We ran rev-vdW-DF2 on Nb substituting for one Ir atom in the first layer of the Ir(111) surface (remark: this method missed its lab check on pure metals) and found that its substitution energy of Nb for Ir relative to bulk Nb and bulk Ir is -1.90 eV and its energy of the impurity at this site relative to the same kind of site 4.4 Å deep (negative means more stable here) is 0.18 eV. When Ta in place of one Mo atom 1.7 Å below the Si-terminated hexagonal MoSi2(10-11) surface is calculated with BEEF-vdW on rescaled rev-vdW-DF2 geometries (remark: the same calculation in rev-vdW-DF2 missed its lab check on pure metals), the substitution energy of Ta for Mo relative to bulk Ta and bulk Mo is 0.00 eV and the energy of the impurity at this site relative to the same kind of site 4.6 Å deep (negative means more stable here) is -0.12 eV. When Br-doped stepped Rh(211) (one dopant atom on the Rh site 2.2 Å below the surface) is calculated with r2SCAN+rVV10 on rescaled rev-vdW-DF2 geometries (remark: the same calculation in rev-vdW-DF2 missed its lab check on pure metals; the slab may have a lower magnetic state), the substitution energy of Br for Rh (Br referenced to gas-phase HBr minus ½ H2, Rh to solid Rh) is 2.99 eV and the energy of the impurity at this site relative to the same kind of site 4.5 Å deep (negative means more stable here) is -0.51 eV. When Ga in place of one Si atom 4.2 Å below the Si-terminated MnP-type RhSi(011) surface (axes b < a < c) is calculated with r2SCAN+rVV10 on rescaled rev-vdW-DF2 geometries (remark: the same calculation in rev-vdW-DF2 missed its lab check on pure metals), the E_subst for Ga replacing Si, with μ(Ga) = E(GaH3, gas) − (3/2)E(H2, gas) and μ(Si) = E(solid Si) per atom is -0.85 eV. We ran BEEF-vdW on rescaled rev-vdW-DF2 geometries on B in place of one W atom 4.4 Å below the W(110) surface (B relaxes off the site) (remark: the same calculation in rev-vdW-DF2 missed its lab check on pure metals) and found that its E_subst for B replacing W, with μ(B) = E(BH3, gas) − (3/2)E(H2, gas) and μ(W) = E(solid W) per atom is 1.77 eV. We ran BEEF-vdW on rescaled rev-vdW-DF2 geometries on Sb_Al in γ-TiAl(110) (Al termination, depth 2.7 Å) (Miller indices refer to the four-atom cell) (remark: the same calculation in rev-vdW-DF2 missed its lab check on pure metals) and found that its E_subst for Sb replacing Al, with μ(Sb) = E(SbH3, gas) − (3/2)E(H2, gas) and μ(Al) = E(solid Al) per atom is -0.91 eV and its energy of the impurity at this site relative to the same kind of site 5.5 Å deep (negative means more stable here) is 0.02 eV. When substitutional Mo at a site 1.2 Å below the Cu(110) surface is calculated with RPBE on rescaled rev-vdW-DF2 geometries (remark: the same calculation in rev-vdW-DF2 missed its lab check on pure metals), the substitution energy of Mo for Cu relative to bulk Mo and bulk Cu is 1.80 eV and the energy of the impurity at this site relative to the same kind of site 3.7 Å deep (negative means more stable here) is 0.08 eV. We ran r2SCAN+rVV10 on rescaled rev-vdW-DF2 geometries on the Al_Ru defect 2.2 Å beneath the CsCl-type RuSi(110) surface with mixed Ru/Si termination (remark: the same calculation in rev-vdW-DF2 missed its lab check on pure metals) and found that its substitution energy of Al for Ru relative to bulk Al and bulk Ru is 1.79 eV and its energy of the impurity at this site relative to the same kind of site 4.2 Å deep (negative means more stable here) is -0.79 eV. When Br in place of one Al atom 5.8 Å below the Al-terminated RuAl(100) surface is calculated with BEEF-vdW on rescaled rev-vdW-DF2 geometries (remark: the same calculation in rev-vdW-DF2 missed its lab check on pure metals), the substitution energy of Br for Al (Br referenced to gas-phase HBr minus ½ H2, Al to solid Al) is 4.76 eV. When Hf-doped stepped Mo(321) (one dopant atom on the Mo site 0.7 Å below the surface) is calculated with BEEF-vdW on rescaled rev-vdW-DF2 geometries (remark: the same calculation in rev-vdW-DF2 missed its lab check on pure metals), the substitution energy of Hf for Mo relative to bulk Hf and bulk Mo is -0.92 eV and the energy of the impurity at this site relative to the same kind of site 4.0 Å deep (negative means more stable here) is -0.50 eV. When N in place of one Al atom 4.7 Å below the Al-terminated θ-CuAl2(001) surface (N relaxes off the site) is calculated with rev-vdW-DF2 (remark: this method missed its lab check on pure metals; metastable, as a structure with a displaced host atom lies lower), the E_subst for N replacing Al, with μ(N) = E(NH3, gas) − (3/2)E(H2, gas) and μ(Al) = E(solid Al) per atom is 0.84 eV. We ran r2SCAN+rVV10 on rescaled rev-vdW-DF2 geometries on one arsenic atom incorporated on the aluminum sublattice of NiAl at 2.1 Å below the Al/Ni-terminated (110) face (remark: the same calculation in rev-vdW-DF2 missed its lab check on pure metals) and found that its E_subst for As replacing Al, with μ(As) = E(AsH3, gas) − (3/2)E(H2, gas) and μ(Al) = E(solid Al) per atom is 0.89 eV and its energy of the impurity at this site relative to the same kind of site 4.2 Å deep (negative means more stable here) is -0.29 eV. When I in place of one Mo atom 4.1 Å below the Si-terminated Mo3Si(110) surface is calculated with BEEF-vdW on rescaled rev-vdW-DF2 geometries (remark: the same calculation in rev-vdW-DF2 missed its lab check on pure metals), the substitution energy of I for Mo (I referenced to gas-phase HI minus ½ H2, Mo to solid Mo) is 5.30 eV. We ran r2SCAN+rVV10 on rescaled rev-vdW-DF2 geometries on the NbSi2(10-12) slab with one Cl atom substituted at the Nb site 4.1 Å below its Si-terminated surface (off-site relaxation of Cl) (remark: the same calculation in rev-vdW-DF2 missed its lab check on pure metals) and found that its substitution energy of Cl for Nb (Cl referenced to gas-phase HCl minus ½ H2, Nb to solid Nb) is 6.06 eV. When O in place of one Ti atom 2.2 Å below the TiN(100) surface (off-site relaxation of O) is calculated with rev-vdW-DF2 (remark: this method missed its lab check on pure metals; run without spin, though it may be magnetic), the O_Ti defect formation energy with chemical potentials from gas-phase H2O minus H2 for O and the elemental solid for Ti is 5.35 eV. When Ag in place of one Si atom 4.5 Å below the Si-terminated IrSi(011) surface (axes b < a < c) is calculated with rev-vdW-DF2 (remark: this method missed its lab check on pure metals; a whole plane shifted sideways, so it may depend on the slab's size), the substitution energy of Ag for Si relative to bulk Ag and bulk Si is 3.51 eV. When one tin atom incorporated on the aluminum sublattice in the outermost plane of the aluminum-terminated (110) face of Al3Ti is calculated with RPBE on rescaled rev-vdW-DF2 geometries (remark: the same calculation in rev-vdW-DF2 missed its lab check on pure metals), the E_sub (Sn replacing Al, solid α-Sn and solid Al references) is -0.35 eV and the energy of the impurity at this site relative to the same kind of site 5.4 Å deep (negative means more stable here) is -0.88 eV. We ran BEEF-vdW on rescaled rev-vdW-DF2 geometries on substitutional O at a site 2.4 Å below the Al(111) surface (off-site relaxation of O) (remark: the same calculation in rev-vdW-DF2 missed its lab check on pure metals; metastable, as the impurity lies lower away from the site) and found that its O_Al defect formation energy with chemical potentials from gas-phase H2O minus H2 for O and the elemental solid for Al is -0.59 eV and its energy of the impurity at this site relative to the same kind of site 4.7 Å deep (negative means more stable here) is -0.19 eV. When P incorporated at one Si lattice site in the surface plane of NiSi(111) with mixed Ni–Si termination (cell edges b₀ < a₀ < c₀) is calculated with RPBE on rescaled rev-vdW-DF2 geometries (remark: the same calculation in rev-vdW-DF2 missed its lab check on pure metals), the E_subst for P replacing Si, with μ(P) = E(PH3, gas) − (3/2)E(H2, gas) and μ(Si) = E(solid Si) per atom is -0.35 eV and the energy of the impurity at this site relative to the same kind of site 4.9 Å deep (negative means more stable here) is -0.68 eV. We ran RPBE on rescaled rev-vdW-DF2 geometries on substitutional Ta at a site 4.6 Å below the Ru(10-10) surface (remark: the same calculation in rev-vdW-DF2 missed its lab check on pure metals) and found that its substitution energy of Ta for Ru relative to bulk Ta and bulk Ru is -0.75 eV. When the Si/Ti-terminated (131) surface of C54-type TiSi2 containing one N-on-Ti point defect 4.6 Å deep (shortest axis a, longest axis c, nitrogen relaxes out of the lattice site) is calculated with RPBE on rescaled rev-vdW-DF2 geometries (remark: the same calculation in rev-vdW-DF2 missed its lab check on pure metals), the E_subst for N replacing Ti, with μ(N) = E(NH3, gas) − (3/2)E(H2, gas) and μ(Ti) = E(solid Ti) per atom is 4.60 eV. When one chlorine atom incorporated on the silicon sublattice in the outermost plane of the silicon-terminated (011) face of PtSi (indexed with b < a < c, Cl off-site after relaxation) is calculated with BEEF-vdW on rescaled rev-vdW-DF2 geometries (remark: the same calculation in rev-vdW-DF2 missed its lab check on pure metals; metastable, as the impurity lies lower away from the site), the substitution energy of Cl for Si (Cl referenced to gas-phase HCl minus ½ H2, Si to solid Si) is -0.12 eV and the energy of the impurity at this site relative to the same kind of site 5.1 Å deep (negative means more stable here) is -3.11 eV. We ran r2SCAN+rVV10 on rescaled rev-vdW-DF2 geometries on Ge in place of one Al atom 4.0 Å below the Al-terminated Al3Ta(110) surface (remark: the same calculation in rev-vdW-DF2 missed its lab check on pure metals) and found that its substitution energy of Ge for Al relative to bulk Ge and bulk Al is 0.45 eV. We ran rev-vdW-DF2 on one copper atom incorporated on the silicon sublattice in the outermost plane of the silicon-terminated (021) face of ZrSi2 (axes c < a < b) (remark: this method missed its lab check on pure metals) and found that its substitution energy of Cu for Si relative to bulk Cu and bulk Si is 1.08 eV.